Q: What does DFT-PBEsol give for Al₂Ir₆Zn₃Zr [#71] (-1.5% biaxial strain parallel to (100))?
A: The density of states within about 0.4 eV of the Fermi level is 0.239 states/eV per atom, the energy relative to the unstrained cell is 8.868 meV/atom and the mean in-plane stress, positive in tension is -7.038 GPa.

Q: What does hybrid DFT (HSE06) give for Sr8Pt2PdAu [P-1]?
A: The density of states within about 0.4 eV of the Fermi level is 0.508 states/eV per atom, the highest zone-centre vibration of the computed cell is 123.0 cm⁻¹ and the energy of mixing from Sr4PtPd and Sr4PtAu in the C2/m structure is -0.011 meV/atom.

Task: estimate the DFT (r2SCAN) result for La₄NiPt₃Si₄ [#5] (P = 1.5 GPa).
Answer: density of states within about 0.4 eV of the Fermi level 0.632 states/eV per atom

Q: What does TM give for Al₂B₅N₆P [#160] (+1.5% biaxial strain parallel to (0001))?
A: The density of states within about 0.4 eV of the Fermi level is 0.029 states/eV per atom.

Task: estimate the TM result for AlGa₂N₃Zr₆ [#12].
Answer: density of states within about 0.4 eV of the Fermi level 0.366 states/eV per atom

Task: estimate the hybrid DFT (HSE06) result for C₅NTi₃V₃ [#123].
Answer: density of states within about 0.4 eV of the Fermi level 0.340 states/eV per atom

Q: What does DFT (r2SCAN) give for CuPSe [Pnma]?
A: The density of states within about 0.4 eV of the Fermi level is 0.187 states/eV per atom.

Q: What does vdW-DF-cx give for NbSi5C6 [P3m1]?
A: The density of states within about 0.4 eV of the Fermi level is 0.201 states/eV per atom.

Task: estimate the r2SCAN+rVV10 result for Pt₂Se₇TeZr₂ [#156] (ε = +1.5% along [11̄00], all other strain components zero).
Answer: density of states within about 0.4 eV of the Fermi level 0.201 states/eV per atom

Task: estimate the DFT-PBEsol result for Zr6ScGa2O3 [C2/m].
Answer: density of states within about 0.4 eV of the Fermi level 0.718 states/eV per atom, shear modulus (Hill average) 48.72 GPa, Young's modulus (Hill average) 129.0 GPa, Poisson's ratio (Hill average) 0.324, longitudinal speed of sound in a polycrystal 5.305 km/s and transverse speed of sound in a polycrystal 2.708 km/s

Task: estimate the DFT (r2SCAN) result for monoclinic C₅Nb₆ [#12].
Answer: density of states within about 0.4 eV of the Fermi level 0.345 states/eV per atom

Q: What does SCAN give for Fe₃MoSi₂ [#123]?
A: The density of states within about 0.4 eV of the Fermi level is 0.482 states/eV per atom.